Calculated properties

DFT-r2SCAN run on amorphous In-Zn oxide (In:Zn = 1:1), Zn atom (neighbours O at 1.87, 1.95 and 2.12 Å; H at 1.71 Å; nearest metal In at 2.88 Å; 1.71 Å from the defect) at an O vacancy holding one H (charge +1; as H on metal; the missing O was bonded to 2 In and 2 Zn; nearest metals Zn at 1.9 Å, In at 2.1 Å, In at 2.2 Å, Zn at 2.3 Å and Zn at 3.0 Å) (remark: such values missed their lab check; a learned potential made the glass) finished: ⁶⁷Zn quadrupole coupling C_Q (eQV_zz/h) = -26.3 MHz, asymmetry ηQ of the quadrupole coupling tensor = 0.57
rev-vdW-DF2//r2SCAN+rVV10 run on acetylacetone (enol) adsorbed on bare monoclinic ZrO2(001), adsorbed without dissociation, 0.93/nm² (remark: the surface is metastable, as it has a lower form; at best metastable, as a reacted form is lower in r2SCAN+rVV10; a bond of the surface opens) finished: adsorption energy, defined as E(adsorbate/surface) − E(surface) − E(free adsorbate) = -2.34 eV
HSE06 + one-dimensional multiphonon theory run on IGZO (space group P2/m), silicon incorporated on the gallium sublattice adjacent to a fluorine interstitial, cation-ordered cell, M = 1 μB at charge +1, M = 0 μB at charge 0, metastable structure in charge state 0 (remark: the same atoms are lower as another defect; one vibration describes it poorly; other routes probably dominate; such values missed their lab check badly, and real capture can be far faster) finished: electron trapping cross-section at 300 K, direct multiphonon mechanism, trap charge +1 before capture = 7.2e-16 cm², electron trapping cross-section at 150 K, direct multiphonon mechanism, trap charge +1 before capture = 6.8e-16 cm², electron trapping cross-section at 450 K, direct multiphonon mechanism, trap charge +1 before capture = 7e-16 cm², electron trapping coefficient at 300 K via direct multiphonon emission, trap charge state +1 prior to capture = 1.7e-08 cm³/s, apparent activation energy for thermally activated electron capture, from σn(T) near 300 K, capture at charge +1 = 0.00 eV
r2SCAN molecular dynamics run on amorphous SiO₂ bearing 2.1 trimethylsiloxy (OSiMe3) groups and 2.1 OH groups per nm², recoil ejection of Si(OH)2 from the surface, one trajectory at 0 K in a 1.45 nm² cell, Si(OH)₂ recoiling as a unit along the outward normal with 17.43 eV, with 2 Si-O bonds to the surface and Si 4.83 Å under the highest atom, departing fragment: kicked atoms with clinging ligands, less any broken away (remark: may be off, as the trajectory didn't conserve energy well; a learned potential made the glass) finished: total on-site magnetic moment of the departing fragment's atoms at 340.7 fs = 0.00 μ_B, total on-site magnetic moment of the departing fragment's atoms at 395.72 fs = 0.00 μ_B, total on-site magnetic moment of the departing fragment's atoms at 454.26 fs = 0.00 μ_B, total on-site magnetic moment of the departing fragment's atoms at 501.87 fs = 0.00 μ_B